Calculated properties

Within HSE06, Cu on In's site with added H near the interface of amorphous Al2O3 on bixbyite In2O3(001) (3.7 Å into the bixbyite In2O3 from interface 1) (remark: one site in one model; not checked against measurements) is found to have a binding energy (positive if bound) relative to interstitial H 7.3 Å into the bixbyite In2O3 (Fermi level at the VBM of bixbyite In2O3) of 0.57 eV, a binding energy (positive if bound) relative to interstitial H 7.3 Å into the bixbyite In2O3 (Fermi level at mid-gap of bixbyite In2O3) of 0.88 eV and a binding energy (positive if bound) relative to interstitial H 7.3 Å into the bixbyite In2O3 (Fermi level at the CBM of bixbyite In2O3) of 0.98 eV.